Simulation summary

[r2SCAN+rVV10] monoclinic (P21/c) HfO2 where Ta occupies 6.25% of the cation sites and N occupies 3.12% of the anion sites, stress-free, one quasi-random Hf30Ta2O62N2 cell: Born effective charge Z* of Ta (average) = 5.95 e, Born effective charge Z* of Hf (average) = 5.17 e, Born effective charge Z* of O (average) = -2.59 e, Born effective charge Z* of N (average) = -3.17 e
[r2SCAN+rVV10] Pca2₁ ZrO2 with 12.5% Ta on cation sites and 6.25% N on anion sites, stress-free, one quasi-random Zr28Ta4O60N4 cell: Born effective charge Z* of Ta (average) = 6.22 e, Born effective charge Z* of Zr (average) = 5.40 e, Born effective charge Z* of O (average) = -2.72 e, Born effective charge Z* of N (average) = -3.30 e
[r2SCAN+rVV10] monoclinic P21/c ZrO2 co-doped with Ca (3.12%) and Ta (6.25%) on the cation sublattice, stress-free, one quasi-random Zr29Ta2CaO64 cell: Born effective charge Z* of Ta (average) = 6.30 e, Born effective charge Z* of Zr (average) = 5.31 e, Born effective charge Z* of Ca (average) = 2.54 e, Born effective charge Z* of O (average) = -2.64 e